Simulation summary

HSE06 hybrid DFT run on Ni8N in Fm-3m finished: magnetization M = 0.60 μB per atom
HLE16 run on Cs2K2BeBi2 in R3m (remark: doubtful) finished: hole effective mass mh* harmonically averaged over directions = 2.789 m_e
DFT (PBEsol) run on HfCo2Ga in Fm-3m (remark: without LO-TO splitting) finished: highest optical phonon frequency at Γ = 218 cm⁻¹
PET-OMAD-S (machine-learned potential) run on Ti2Ni in I4/mmm, (001) plane strained biaxially by +2.4%, remaining dimensions unchanged (remark: without LO-TO splitting) finished: highest optical phonon frequency at Γ = 298 cm⁻¹